{"compound": "ScHf3N4", "space_group": "Pm-3m", "system": "dilute Se impurity", "method": "r2SCAN", "enthalpy of solution of Se substituting for N [eV]": 1.48, "N-site substitutional solution enthalpy of Se at solute saturation [eV]": 4.09, "volume change per Se atom substituting for N [Å^3]": 15.3}
{"compound": "NaCa3RuO6", "space_group": "R-3c", "system": "(10-11)-oriented surface", "method": "r2SCAN", "remark": "may be polar", "surface energy [J/m^2]": 1.27}
{"compound": "SiSeS", "space_group": "P21/c", "system": "interstitial Na", "method": "the study of a defect (r²SCAN+rVV10, against HSE06's band edges, with one trapped carrier's self-interaction removed)", "E_form (mid-gap Fermi level, growth conditions favoring the defect) [eV]": 0.64, "formation energy of the interstitial with the Fermi level at midgap, referenced to the pure element [eV]": -1.32}
{"compound": "rhombohedral Sb2Te3", "space_group": "R-3m", "system": "ISPIN = 1", "method": "r²SCAN+rVV10", "formation enthalpy [eV per atom]": -0.13, "experiment": "Sb2Te3 (rhombohedral, R-3m): formation enthalpy -56.5 kJ/mol (298 K)"}
{"compound": "Ag4Sn", "space_group": "I4/m", "method": "r²SCAN+rVV10", "ρ [g/cc]": 10.10, "energy relative to competing phases [meV per atom]": 11, "energy of cohesion [eV per atom]": 3.22, "electronic density of states at the Fermi level N(E_F) [per eV per atom]": 0.25, "experiment": "Ag4Sn (Mg type (hP2), P63/mmc): density 10 g/cm³"}
{"compound": "CuNb2O6", "space_group": "Pbcn", "method": "r²SCAN+U", "magnetic moment per atom [μB per atom]": 0.00}
{"compound": "Th3P4-type Hf3N4", "system": "(211)-oriented surface", "method": "r2SCAN", "remark": "may be polar", "surface energy [J/m^2]": 2.21}
{"compound": "MnCo2Ga4", "space_group": "R-3m", "method": "r2SCAN", "formation enthalpy [eV per atom]": -0.22}
{"compound": "LiNbO3-type ZnGeO3", "space_group": "R3c", "system": "(11-26)-oriented surface", "method": "r2SCAN", "remark": "may be polar", "surface energy [J/m^2]": 1.32}
{"compound": "CsNaCdS2", "space_group": "I-4m2", "method": "HSE06", "volume [Å³ per atom]": 28.5}
{"compound": "CoTi2O5", "space_group": "Cmcm", "method": "r²SCAN+U (on a learned potential's structures, which DFT didn't relax again where its forces were small, with any size correction from that potential's own relaxations)", "3D O vacancy migration barrier [eV]": 1.47}
{"compound": "Y2Bi2O7", "space_group": "P21", "method": "r2SCAN", "volume [Å³ per atom]": 14.6}
{"compound": "CaTiGeO5", "space_group": "C2/c", "system": "phosphorus substitutional on germanium (PGe)", "method": "the study of a defect in HSE06 (with r²SCAN's lattice and size correction)", "depth of the defect donor level from the conduction band edge (HSE06 hybrid functional) [eV]": 0.50, "HSE06 trap depth of the deepest defect level, relative to the nearest band edge [eV]": 0.50}
{"compound": "FeRh3O8", "space_group": "Immm", "method": "r2SCAN", "formation enthalpy [eV per atom]": -1.05}
{"compound": "BiSe2", "space_group": "C2/m", "system": "neutral selenium vacancy (VSe)", "method": "r²SCAN+D4", "total magnetic moment change ΔM upon vacancy formation [Bohr magnetons]": 0.00}
{"compound": "Mg2GeN2", "space_group": "P42/mbc", "method": "PBEsol", "formation enthalpy [eV per atom]": -0.57}